Calculations on BaPdP2 (space group Cmcm) with r2SCAN meta-GGA yield an E_f of -0.88 eV/atom.

With PET-MAD-S 1.6 (machine-learned potential), we obtain for BaSrNiSbO6 (space group F-43m) (+2% biaxial strain parallel to (001)) an average volume per atom of 12.8 Å³ per atom.

With GGA-PBEsol, we obtain for lanthanum lutetium oxide (space group R-3c) a calculated density of 8.274 g/cm³, a mean nearest-neighbour (NN) spacing of 2.213 Å, a cell length a of 5.940 Å, a unit cell dimension c of 14.26 Å and an average Lu-site bond length (6 nearest neighbors) of 2.189 Å.

With r2SCAN meta-GGA, we obtain for Ta5Sb (space group Cmmm) an E_f of -0.06 eV/atom.

Calculations on CsScSSe (space group R3m) with DFT-LDA yield an average electron effective mass of 0.46 m_e.

With r2SCAN meta-GGA, we obtain for Y2FeCoGe4 (space group P1) (remark: doubtful: the cells may differ in a second way, such as a distortion that only some of them made, so their differences needn't come from the stated change) a configurational energy (Amm2 ordering taken as zero) of -17.47 meV atom⁻¹.

With GGA-PBEsol, we obtain for Sr3PbO4 (space group Pm-3m) (using the Sr3CaO4 cell parameters) a B0 of 120 GPa.

With r2SCAN meta-GGA, we obtain for LuAuO2 (space group R-3m) an E_f of -2.45 eV/atom.

Calculations on NaAlSiTe4 (space group I-4) with vdW-DF-C09 yield a Debye temperature from elastic constants of 153.9 K.

With BEEF-vdW, we obtain for Hf4Ni3 (space group P6/mmm) (using the Ta4Ni3 cell parameters) a DOS within ~0.2 eV of EF of 0.677 states/eV per atom.

Calculations on C2Cl4N3P (space group Cmcm) (at 1.5 GPa) with rVV10 (remark: doubtful) yield an average electron effective mass of 2.86 m_e.

Calculations on CaZnSSe (space group R3m) with DFT-LDA yield a lowest zone-centre optic mode frequency (negative when imaginary) of 43.19 cm⁻¹.

With optPBE-vdW, we obtain for TiCrMo2C2N2 (space group P-3m1) an E_f of -0.45 eV/atom.

With rVV10, we obtain for Al2OTeCl2 (space group Pmmn) (at p = 1 GPa) a DOS within ~0.4 eV of EF of 0.147 states/eV per atom.

With r2SCAN+rVV10, we obtain for Ru2As3Bi (space group Pm) (remark: doubtful: it includes the strain energy of another functional's geometry) an E_f of -0.25 eV/atom.

With SevenNet-0 (machine-learned potential), we obtain for NaNCO (space group R3m) (-2.4% biaxial strain in the (0001) plane) an E_strain of 2.347 meV atom⁻¹ and a mean in-plane normal stress in the tension-positive convention of -1.109 GPa.

Calculations on Ag2Li2TiS4 (space group I-42m) with GGA-PBEsol yield an average volume per atom of 20.2 Å³ per atom.

With PET-OMat-S (machine-learned potential), we obtain for YRh2P2 (space group P4/nmm) an E_f of -1.10 eV/atom.

Calculations on MgCuInTe3 (space group Cm) with N12 yield an average electron effective mass of 0.08 m_e.

With HSE06 hybrid DFT, we obtain for K4ThSe4 (space group C2/m) a Debye temperature from elastic constants of 166.1 K.

Calculations on Al3VO7 (space group R3m) with HSE06 hybrid DFT (remark: doubtful) yield an average electron effective mass of 5.22 m_e.

With r2SCAN meta-GGA, we obtain for sodium chromate(VI) (space group R-3) (-1% biaxial strain parallel to (0001)) a cell length a of 14.64 Å, a unit cell dimension c of 9.998 Å, a calculated density of 2.610 g/cm³, a mean nearest-neighbour (NN) spacing of 1.822 Å, a shortest O–X distance (X in the first shell) of 1.635 Å and a longest O bond length in the first coordination shell of 1.651 Å. In experiments on unstrained Na2CrO4 (orthorhombic, Cmcm), the density is 2.723 g/cm³ (298 K).

With r2SCAN meta-GGA, we obtain for CoFeBi2O8 (space group Cmmm) (at p = 1.5 GPa) a R at 589 nm of 30.50 %, a refractive index at 589 nm of 2.677, an extinction coefficient κ (λ = 589 nm) of 1.374, a refractive index at 193 nm of 1.529 and an extinction coefficient κ (λ = 193 nm) of 0.974.

With DFT-LDA, we obtain for LaCrCl2F4 (space group I4/mmm) (-1% biaxial strain parallel to (001)) a total magnetic moment per atom of 0.38 μB per atom.